Simulation summary

## gas-phase reaction Se(NMe2)2 + H2O → Se(NMe2)(OH) + HNMe2
CCSD(T)//ωB97M-V results
remark: not checked against measurements; the barrier from the reactants' complex may be much higher
one-step activation enthalpy at 298 K relative to the separated reactants: 148.1 kJ/mol

## reaction Ir(acac)(CO)2* → Ir(CH3C(O)CC(CH3)O)(CO)2* + H* on Ir(111) precovered with 2.5 acac per nm², 1.61 nm² cell, acac: acetylacetonate
r2SCAN+rVV10//rev-vdW-DF2 results
remark: the same calculation in rev-vdW-DF2 missed its lab check on clean surfaces' barriers
transition-state energy relative to the adsorbed reactant: 0.68 eV
ETS − E(gas-phase reactant): -1.40 eV
ΔΔE_TS (covered − clean, each vs. gas phase): 1.17 eV

## the reaction CO* → C* + O* on Si-terminated Mo3Si(110)
rev-vdW-DF2 results
remark: a much lower path may exist
C-O bond length in the transition state (breaking bond): 1.88 Å
absolute value of the transition-state imaginary frequency, frozen slab: 419 cm⁻¹
net atomic Bader charges summed over the adsorbate in the transition state: -2.24 e
zero-point energy contribution to the forward activation barrier: -0.07 eV

## cubic GaP, H in an interstitial position next to Mg incorporated on the Ga sublattice, lowest formation energy configuration for each q
DD-r2SCAN results
remark: the pair may not be bound; not checked against measurements
relaxation volume ΔV_rel of the -2 charge state, Fermi energy at the valence band edge: 9.8 Å³
Ω_rel for q = -2 with EF at the conduction-band minimum: 15.6 Å³
lower bound over defect orientations of the formation energy change per unit tensile biaxial strain in the (001) plane, charge -2, Fermi level at VBM: -69 meV/%
maximum dE_f/dε over defect orientations for biaxial tensile strain in the (001) plane, q = -2, EF at the VBM: -53 meV/%
strain sensitivity of the defect formation energy under [110] uniaxial tensile stress, signed minimum over orientations (q = -2, Fermi level at VBM): -48 meV/%
strain coefficient of the formation energy (tension positive) for uniaxial loading along [110] with free lateral relaxation, most positive over orientations, charge -2, Fermi level at EV: -4 meV/%

## clean Si(001)-(2×1) with one top-layer C neighbour that is not bonded to the reaction site, at the nearest like site, reaction AsH3(g) → AsH2* + H* (dissociative adsorption) at the two atoms of one dimer (bare Si and bare Si), lateral cell area of 2.36 nm²
HSE06-D3(BJ)//r2SCAN+rVV10 results
remark: not checked against measurements
adsorption energy before reaction (negative if bound): -1.15 eV
reaction energy ΔE, separated reactants → product: -2.60 eV

## gaseous MoO2Cl2(NH2Me)
PBE0-D3(BJ) results
permanent dipole moment: 5.59 D
E_HOMO: -8.65 eV
calculated ΔE_HOMO-LUMO: 5.39 eV
ZPE: 204.3 kJ/mol
S°(298 K): 412 J/(mol K)
harmonic wavenumber of the strongest infrared band: 1004 cm⁻¹

## MgO (Fm-3m), vacancy of Mg, charge -2, atom: Mg with 6 O at 1.98 to 2.12 Å, 4.2 Å from the defect
PBEsol ΔSCF on r2SCAN geometries results
remark: such values missed their lab check, which had only other elements; the frozen core may make Mg's shifts 10 to 20% too large
Mg 2p core-level shift relative to the perfect crystal: -0.93 eV

## a 4-layer stack of MoS2 in AbA BcB AbA BcB stacking, sites lettered from the bottom, anions in capitals, in an applied vertical field D/ε0, positive upward, atoms held fixed
DFT-LDA results
remark: not checked against measurements
out-of-plane electronic polarizability per unit area divided by ε_0 (slope of potential step vs. field): 20.84 Å

## the reaction Ru(CH2CHCHCH2)* + O* → Ru(CH2CHCCH2)* + OH* on Ru(10-15)
rev-vdW-DF2 results
remark: this method puts whole depositions too far uphill
energy change of the surface reaction, each species adsorbed on its own: 0.53 eV

## an extra H atom in amorphous Ir45Ta55, in one cell, at the highest saddle of the easiest endless path, with nearby atoms Ir 1.68, Ta 1.88, Ta 1.91 Å away, without zero-point energy
r2SCAN meta-GGA results
remark: this method missed its lab check on diffusion barriers; for H in metallic glasses such barriers are mostly above the measured ones; a learned potential made the glass
permeation activation energy (per atom, referenced to gas-phase H₂): 0.52 eV
diffusion barrier: 1.09 eV

## unpassivated Cu(111) surface, reaction WCl5 → WCl4* + Cl* (dissociative adsorption), lateral cell area of 0.88 nm²
RPBE//r2SCAN+rVV10 results
remark: r2SCAN+rVV10 missed its lab check on barriers
Ea from the adsorbed state: 0.21 eV
apparent barrier referenced to separated reactants: 0.20 eV
activation energy for the back reaction: 0.24 eV

## WC (P-6m2), Ni on W's site, rich limits set by the pure elements or spontaneous vacancies, ignoring other compounds
RPBE on r2SCAN geometries results
remark: not checked against measurements
defect formation energy of dissolved Ni, W-rich chemical potentials, bulk Ni reference: 3.26 eV
defect formation energy of dissolved Ni, C-rich chemical potentials, bulk Ni reference: 2.85 eV

## wurtzite ZnO (P6₃mc), N incorporated on the O sublattice next to Cu incorporated on the Zn sublattice, charge 0, spin 1, about C1 symmetry, nucleus: O with 3 Zn at 1.96 to 1.97 Å and 1 Cu at 2.02 Å, 2.02 Å from the atom with the most spin, mean of 2 alike
r2SCAN on HSE06 geometries results
CQ(¹⁷O): -0.62 MHz
spin density integrated over the atom's Voronoi cell: 0.071 electrons

## anatase TiO2 with 2 Sc for Ti and 2 F for O in 8 formula units, lowest arrangement found, stress-free, space group C2/m, the ideal anatase cell's axes a ≤ b
PBEsol on r2SCAN+rVV10 geometries results
remark: this method missed its lab check
ε∞ along a: 5.30
electronic dielectric constant ε∞ along b: 5.79
optical-frequency dielectric constant for E ∥ c: 4.88

## amorphous In-Ga-Zn oxide (In:Ga:Zn = 3:1:2), O atom (bonded to 2 Ga and 1 Zn; 3.40 Å from the defect) at interstitial H (charge -1; as H on metal; nearest metals Zn at 1.8 Å, In at 1.9 Å, In at 2.8 Å, Zn at 3.1 Å and Ga at 3.3 Å)
LAK on r2SCAN geometries results
remark: such values missed their lab check; a learned potential made the glass; usually not the lowest form at this charge
¹⁷O QCC (C_Q): 4.94 MHz

## gas-phase dissociative electron attachment e⁻ + GaHMeCl → GaHMe + Cl⁻
r2SCAN-D4//ωB97X-D3(BJ) results
remark: not checked against measurements
thermodynamic threshold (T = 0 K): 1.05 eV

## isolated neutral Y–Os atom pair, CM-frame energies, classical scattering off the repulsive wall of the lowest electronic state found
scalar-relativistic CCSD(T) results
remark: not checked against measurements
momentum transfer cross-section σmt at a collision energy of 100 eV: 4.80 Å²
momentum transfer cross-section σmt at a collision energy of 300 eV: 3.25 Å²
momentum transfer cross-section σmt at a collision energy of 1000 eV: 1.91 Å²

## AbA BcB AbA BcB AbA BcB polytype of 6-layer WS₂, stacking written from the bottom layer up, anion sites capitalized
optB86b-vdW results
remark: not checked against measurements
atom-averaged electrostatic potential of layer 2 minus that of layer 1 (counting from the bottom): -48.8 mV
atom-averaged electrostatic potential of layer 3 minus that of layer 2 (counting from the bottom): 56.5 mV
atom-averaged electrostatic potential of layer 4 minus that of layer 3 (counting from the bottom): -56.4 mV
atom-averaged electrostatic potential of layer 5 minus that of layer 4 (counting from the bottom): 56.3 mV
atom-averaged electrostatic potential of layer 6 minus that of layer 5 (counting from the bottom): -64.0 mV

## single Mn atom on freestanding monolayer 1H-WS₂ with one W and its six coordinating S atoms removed
RPBE on r2SCAN+rVV10 geometries results
remark: the same calculation in r2SCAN+rVV10 missed its lab check; the empty opening is metastable
−ΔE_ads at the most stable site, relative to the free atom: 5.27 eV
energy of the most strongly bound site measured from the adatom state on the pristine sheet: -5.32 eV

## the gas-phase dissociative electron attachment e⁻ + HfCp2Br → HfCpBr + Cp⁻
B2GP-PLYP-D3(BJ)//ωB97X-D3(BJ) results
remark: not checked against measurements; a ground state's spin is unsure
thermodynamic threshold (T = 0 K): 2.96 eV

## gaseous HfCl2(NH2)2
PBE0-D3(BJ) results
permanent dipole moment: 3.12 D
E_HOMO: -7.82 eV
calculated ΔE_HOMO-LUMO: 6.93 eV
ZPE: 135.2 kJ/mol
S°(298 K): 402 J/(mol K)
harmonic wavenumber of the strongest infrared band: 471 cm⁻¹

## amorphous indium gallium zinc oxide with an atomic ratio of In:Ga:Zn = 1:3:2, Ga atom (neighbours O at 1.88, 1.88, 1.95 and 2.02 Å; H at 1.71 Å; nearest metal In at 3.01 Å; 1.71 Å from the defect) at an O vacancy holding one H (charge +1; as H on metal; the missing O was bonded to 1 In and 2 Ga; nearest metals Ga at 1.8 Å, In at 2.1 Å, Ga at 2.8 Å, Ga at 3.2 Å and Ga at 3.2 Å)
r2SCAN meta-GGA results
remark: such values missed their lab check; a learned potential made the glass
⁷¹Ga QCC (C_Q): 25.1 MHz
ηQ: 0.31

## reaction TiCl4* → TiCl3* + Cl* on Si-terminated C54-TiSi2(111) precovered with 5.9 Cl per nm², lateral cell area: 1.36 nm²
rev-vdW-DF2 results
remark: this method missed its lab check on clean surfaces' barriers; the surface itself rearranges; the layer rearranges into a higher form than its reference, and a lower one may exist
transition-state energy relative to the adsorbed reactant: 0.66 eV

## lutetium-doped zinc blende Al₀.₈₃Sc₀.₁₇N, 8.33 at.% on the cation sublattice, relaxed lattice parameters and positions (zero stress), one Al₃₆Sc₈Lu₄N₄₈ SQS, no configurational averaging
r2SCAN meta-GGA results
remark: not checked against measurements
cell parameter a: 4.515 Å

## cubic BAs, P incorporated on the B sublattice, 1E20 defects/cc, defect charge +2, free-carrier scattering off
PBEsol (partly with r2SCAN force constants) + T-matrix and Boltzmann transport results
remark: the same calculation in r2SCAN missed its lab check on dopants that give free carriers; from a small supercell, whose images affect the defect strongly
relative lowering of the 300 K lattice thermal conductivity: 78 %
300 K thermal resistivity rise due to defects: 2.9 m K/kW

## β-Si₃N₄, O in an interstitial position next to H in an interstitial position, lowest formation energy configuration for each q
r2SCAN meta-GGA results
remark: not checked against measurements
lowest principal value of the defect elastic dipole, q = +1, Fermi energy at the valence-band maximum (expansion positive): 3.3 eV
second-largest principal value of the elastic dipole tensor Pij at q = +1 with the Fermi level at the valence band edge (positive sign for expansion): 3.6 eV
largest elastic dipole eigenvalue at charge +1, Fermi energy at the valence-band maximum (positive if the lattice expands): 9.1 eV

## W (Im-3m), B trapped at a vacancy
RPBE on rescaled r2SCAN geometries results
remark: not checked against measurements
log₁₀(N_vac/N_host) for a trapped B fraction of 0.5 at T = 100 °C: -36.9
log₁₀(N_vac/N_host) for a trapped B fraction of 0.5 at T = 400 °C: -20.9
log₁₀(N_vac/N_host) for a trapped B fraction of 0.5 at T = 800 °C: -13.6

## α-Al2O3 (R-3c), As on Al's site, charge +2, no free-carrier scattering, 1e20 defects/cm³, averaged over directions
r2SCAN + T-matrix and Boltzmann transport results
remark: this method missed its lab check on dopants that give free carriers; the defect's scattering is probably a little low
κL at 200 K: 56.8 W/(m·K)
κL at 400 K: 23.6 W/(m·K)
κL at 600 K: 15.7 W/(m·K)

## bare m-WO₃(001) surface, ordered monolayer of the carboxylic acid C13H26O2 (R-COOH → RCOO* + H*, R = dodecyl, H* on a surface anion)
rev-vdW-DF2 results
remark: not checked against measurements; a small difference, which magnifies errors; at one density or more, protons moved, so the layer isn't quite the equation's product
reaction energy per additional molecule as coverage goes from 1.84 to 3.69 nm⁻² (negative if favourable): -2.3 eV

## amorphous InGaZnO4, Zn atom (bonded to 4 O; 3.68 Å from the defect) at an O vacancy (charge 0; the missing O was bonded to 2 Ga and 1 Zn; nearest metals Ga at 1.4 Å, Ga at 1.5 Å, Zn at 2.8 Å, In at 2.9 Å and In at 3.4 Å)
r2SCAN meta-GGA results
remark: not checked against measurements; a learned potential made the glass; includes a lasting rearrangement of the glass; with the core hole its sign may differ
initial-state Zn 1s core-level binding energy shift relative to the Zn average in the defect-free film: 0.25 eV
defect-induced initial-state shift in the Zn 1s binding energy of the same atom: 0.30 eV

## AlCl₃ on fluorinated rutile SnO₂(110) (4.7 terminal F and 4.7 bridging F per nm²), intact molecule, surface coverage 0.78 nm^-2
r2SCAN+rVV10 results
remark: the gap nearly closes, so it's sensitive to the cell and method; at best metastable, as a reacted form is lower in r2SCAN+rVV10
shortest Al_ads–F_surf bond distance: 1.84 Å
largest adsorption-induced change in Al-Cl bond length: 0.052 Å

## gas-phase reaction AlH2(OtBu) → AlH + tBuOH
PBE0-D3(BJ) results
remark: not checked against measurements
enthalpy of reaction at 298 K: 249.1 kJ/mol
entropy change of the reaction at 298 K and 1 bar: 137 J/(mol K)